Mg6GeSe8 in Fm-3m, cubic was studied in DFT (r2SCAN), where its magnetic moment equals 0.00 Bohr magnetons per atom.
ordered In1.75Ga0.25O3 in R-3, rhombohedral was studied in DFT (r2SCAN), where its magnetic moment equals 0.00 Bohr magnetons per atom.
Within hybrid DFT (HSE06), diantimony pentoxide (Sb2O5) in Pnn2, orthorhombic is found to have a magnetic moment of 0.00 Bohr magnetons per atom.
Within DFT (r2SCAN), the mercury cadmium zinc sulfide Hg2CdZnS4 in P2221, orthorhombic is found to have a magnetic moment of 0.00 Bohr magnetons per atom.
Within DFT (r2SCAN), MgZr16HgC8Te6 in P-6, hexagonal is found to have a magnetic moment of 0.00 Bohr magnetons per atom.
intermetallic Cu2Ga in R3m, rhombohedral was studied in DFT (PBEsol), where its magnetic moment equals 0.00 Bohr magnetons per atom.
Within r2SCAN+rVV10, cesium monoxide (Cs2O) in I4/m, tetragonal is found to have a magnetic moment of 0.00 Bohr magnetons per atom.
Within HSEsol, Ag14In6Ga7IrO28 in P-3, trigonal is found to have a magnetic moment of 0.00 Bohr magnetons per atom.
Within r2SCAN+D4, CuAsO3 in R-3, rhombohedral is found to have a magnetic moment of 0.00 Bohr magnetons per atom.
Within r2SCAN+rVV10, Cd3AsI2Br in Pm, monoclinic is found to have a magnetic moment of 0.00 Bohr magnetons per atom.
Mg3CdS4 in Cmmm was studied in r2SCAN+rVV10, where its magnetic moment equals 0.00 Bohr magnetons per atom.
Within DFT (r2SCAN), Ag2Si3O7 in Cmc21, orthorhombic is found to have a magnetic moment of 0.00 Bohr magnetons per atom.
Within DFT (r2SCAN), the calcium magnesium bismuth iodide Ca3MgBi2I2 in Cc, monoclinic is found to have a magnetic moment of 0.00 Bohr magnetons per atom.
the molybdenum aluminum boride Mo2AlB2 in I-4m2, tetragonal was studied in DFT (r2SCAN), where its magnetic moment equals 0.00 Bohr magnetons per atom.
Within DFT (r2SCAN), the titanium ruthenium germanide Ti9Ru15Ge8 in P42/nnm, tetragonal (remark: the magnetic order is undecided) is found to have a magnetic moment of 0.00 Bohr magnetons per atom.
Within r2SCAN+U, double perovskite Ba2CoMoO6 is found to have a magnetic moment of 0.00 Bohr magnetons per atom.
Sr3Ge2Sb4 in P21/c, monoclinic was studied in DFT (r2SCAN), where its magnetic moment equals 0.00 Bohr magnetons per atom.
intermetallic HfIr5Ga2 in I4/mmm, tetragonal was studied in DFT (r2SCAN), where its magnetic moment equals 0.00 Bohr magnetons per atom.
NaLiRh5Au5In20 in Cm was studied in DFT (r2SCAN), where its magnetic moment equals 0.00 Bohr magnetons per atom.
the lanthanum ruthenium boride LaRu2B2 in Fddd, orthorhombic was studied in DFT (r2SCAN), where its magnetic moment equals 0.00 Bohr magnetons per atom.
Within DFT (r2SCAN), copper(II) molybdate (CuMoO4) in Cmcm, orthorhombic is found to have a magnetic moment of 0.00 Bohr magnetons per atom.
the copper oxide Cu3O4 in P-1, triclinic was studied in r2SCAN+U+rVV10, where its magnetic moment equals 0.00 Bohr magnetons per atom.
Within DFT (r2SCAN), B2 FeCo is found to have a magnetic moment of 2.41 Bohr magnetons per atom. Measurements on it find a saturation moment per atom of 2.5 μB (0 K).
the calcium molybdenum oxide Ca3MoO6 in R-3, rhombohedral was studied in DFT (r2SCAN), where its magnetic moment equals 0.00 Bohr magnetons per atom.
the cesium rhodium telluride CsRh28Te4 in P4/mmm, tetragonal was studied in r2SCAN+rVV10, where its magnetic moment equals 0.00 Bohr magnetons per atom.
Within r2SCAN+rVV10, CsBI4 in F-43m is found to have a magnetic moment of 0.00 Bohr magnetons per atom.
Ni3Cr2Te4 in P42/m was studied in DFT (r2SCAN), where its magnetic moment equals 0.00 Bohr magnetons per atom.
Ba2Sr3Ni2Sc4Si2O10 in I4/mmm, tetragonal was studied in DFT (r2SCAN), where its magnetic moment equals 0.00 Bohr magnetons per atom.
scandium sesquitelluride (Sc2Te3) in P21/m, monoclinic was studied in DFT (PBEsol), where its magnetic moment equals 0.00 Bohr magnetons per atom.
the nickel indium tantalum telluride Ni12In6TaTe12 in P21, monoclinic was studied in r2SCAN+rVV10, where its magnetic moment equals 0.00 Bohr magnetons per atom.
Within r2SCAN+rVV10, LiIr4Al3 in I4/mmm is found to have a magnetic moment of 0.00 Bohr magnetons per atom.
Within r2SCAN+rVV10, LiCaYMg3N4 in Pc, monoclinic is found to have a magnetic moment of 0.00 Bohr magnetons per atom.